At the SevenNet-l3i5 (machine-learned potential) level, BaNiRuGe₂ (space group I-4m2, tetragonal) (remark: doubtful: it relaxed to a cell whose proportions differ from the given one's by over 8%) shows an elastic stiffness c44 of 25.34 GPa, a Voigt-Reuss-Hill Poisson ratio ν_VRH of 0.321, a v_L (polycrystal) of 3.465 km s⁻¹, an aggregate shear-wave velocity V_S of 1.780 km s⁻¹ and an elastic-constant Debye temperature T_D of 215.2 K. According to PET-OMat-S (machine-learned potential), Al₂B₅N₇ (space group R3m, rhombohedral) has an elastic stiffness c44 of 175.4 GPa, a Voigt-Reuss-Hill Poisson ratio ν_VRH of 0.197 and a calculated Vickers hardness (empirical relation) of 32.61 GPa. At the r²SCAN level, RbCdSbCl₆ (space group P312, trigonal) shows an elastic stiffness c44 of 7.09 GPa, a Voigt-Reuss-Hill Poisson ratio ν_VRH of 0.347, a v_L (polycrystal) of 2.701 km s⁻¹, an aggregate shear-wave velocity V_S of 1.309 km s⁻¹ and an elastic-constant Debye temperature T_D of 136.8 K. At the MACE-MPA-0 (machine-learned potential) level, Mg₅Sc₃ (space group I4/mmm, tetragonal) shows an elastic stiffness c44 of 45.58 GPa, a Voigt-Reuss-Hill Poisson ratio ν_VRH of 0.270, a v_L (polycrystal) of 5.961 km s⁻¹, an aggregate shear-wave velocity V_S of 3.346 km s⁻¹ and an elastic-constant Debye temperature T_D of 390.4 K.